DFT results

crystal & space group & functional & result \\
\hline
Rb2Cu(SO4)2·6H2O & #14 & r2SCAN+U & Cu local moment 0.78 μB \\
CaCeH5 & #109 & r2SCAN meta-GGA & Ce local moment 0.87 μB \\
CuMn3Cr8S16 & #160 & r2SCAN meta-GGA & Cu local moment -0.17 μB \\
ZnNiMnF6 & #163 & r2SCAN+U & Ni local moment -1.74 μB; Mn local moment 4.30 μB \\
Cs2RbMnO4 & Imm2 & r2SCAN+U & Mn local moment 1.56 μB \\
EuY3V4O16 & C222 & r2SCAN meta-GGA & Eu local moment 5.92 μB \\
Ti3SnO & #221 & r2SCAN meta-GGA & Ti local moment 0.64 μB; O local moment 0.06 μB \\
MgMnFeO4 & #91 & r2SCAN+U & Mn local moment -3.28 μB; Fe local moment 3.77 μB \\